Simulation summary

PrNiSb (P63/mmc), (10-12) surface, no spin by r²SCAN -> WF 3.23 eV
KIrGe(0 1 0) surface (No. 63) by r²SCAN -> WF 1.72 eV
ThCr2Si2-type BaNi2As2(1 0 1) surface, non-spin-polarized by GGA-PBE -> WF 4.10 eV
Hf2N(01-11) surface (No. 164) by r²SCAN -> WF 3.95 eV
Ca3Y8N9H2 (C2/m), (010) surface by r²SCAN+rVV10 -> WF 2.39 eV
AlB2-type ZrB2(11-20) surface (No. 191) by r²SCAN+rVV10 -> WF 4.10 eV; vs measured: ZrB2 (P6/mmm): work function 3.67 eV (extrapolated to 0 K; increases linearly with temperature, thermionic emission)
KPtAl(0 0 1) surface (No. 129) by r²SCAN+rVV10 -> WF 2.10 eV
Zr2Ir6Pt7Al5(1 1 5) surface (No. 123) by r²SCAN -> WF 5.05 eV
Cs3Ta6Sn2Sb8(0001) surface (No. 166) by r²SCAN+rVV10 -> WF 1.41 eV
ThZr2W3Re3(0001) surface (No. 164) by r²SCAN -> WF 2.50 eV
ThTa9 (P4/nmm), (001) surface by r²SCAN -> WF 3.13 eV
ThCr2Si2-type SrPd2Sb2(1 1 6) surface by r²SCAN+rVV10 -> WF 3.92 eV
Ag(1 1 1) surface (No. 225) by r²SCAN+rVV10 -> WF 4.52 eV; vs measured: work function 4.6 eV (single crystal, (111) face, UPS secondary electron cutoff)
BaRu2Sb2(0 0 1) surface (No. 139) by r²SCAN -> WF 1.61 eV
Ta6CN2(20-21) surface (No. 162) by r²SCAN -> WF 3.55 eV
LaPt(0 1 0) surface (No. 63) by r²SCAN -> WF 2.49 eV
V8Pt(1 0 1) surface (No. 139) by GGA-PBE -> WF 3.74 eV
FeSi-type OsSi(1 0 0) surface (No. 198) by r²SCAN -> WF 4.81 eV
SrLaIr(1 1 0) surface (No. 216) by GGA-PBE -> WF 2.67 eV
BaMg2Pt(1 3 0) surface (No. 63) by r²SCAN+rVV10 -> WF 3.00 eV
Zr3Nb2Ga3B(11-20) surface (No. 193) by r²SCAN -> WF 4.25 eV
Ca2Au3(0 1 0) surface (No. 63) by GGA-PBE -> WF 2.75 eV
YRuGe(0 0 1) surface (No. 129) by r²SCAN -> WF 2.48 eV
Pt2Au(1 1 1) surface (No. 227) by GGA-PBE -> WF 5.63 eV